| crystal | symmetry | case | theory | result |
|---|---|---|---|---|
| Li<sub>2</sub>Cd<sub>2</sub>GePo<sub>5</sub> | C2 | - | HSE06 | V/N 35.1 A^3/atom |
| ordered K<sub>0.5</sub>Li<sub>0.5</sub>BeF<sub>3</sub> | I4 | - | r²SCAN+rVV10 | density 2.12 g cm⁻³; formation energy ΔE<sub>cp</sub> relative to the most competing phases 29 meV/atom; cohesive energy 4.95 eV atom⁻¹ |
| 6R-PbI<sub>2</sub> | - | carriers: electrons | PBEsol, with HSE06's band energies | relative contribution of acoustic phonons to the electron resistivity 0.0 %; electron density-of-states effective mass (HSE06) 0.62 m_0 |
| Y<sub>3</sub>Ni<sub>2</sub> | C2/m | - | r²SCAN, from the Fermi surface | average Drude plasma frequency 2.77 eV |